[a learned potential, on a structure that the potential relaxed and DFT didn't] rhombohedral magnesium zirconium titanium nitride (Mg2ZrTi2N5) (R-3m): equilibrium volume V_0 from ML force field relaxation only (no DFT relaxation) = 10.30 Å3/atom, E_f (MLIP energy and geometry, not DFT-relaxed) = -1.508 eV/atom, ML-potential decomposition energy (negative if stable, structure relaxed by the potential and not by DFT) = 46 meV atom⁻¹
[a learned potential, on slabs that it relaxed and DFT didn't] tetragonal intermetallic Ta3W2In (P4/nmm): ⟨γ⟩_Wulff (MLIP-relaxed slabs, not DFT-relaxed) = 1.14 J/m2, area fraction of the dominant facet family in the Wulff shape (MLIP-relaxed slabs, no DFT relaxation) = 72 %, equilibrium morphology flatness from MLFF-optimised slabs without DFT re-optimisation = 4.79, elongation of the Wulff polyhedron based on surface slabs relaxed by a machine-learned force field instead of DFT = 1, Wulff shape sphericity (MLIP-relaxed slabs, no DFT relaxation) = 0.62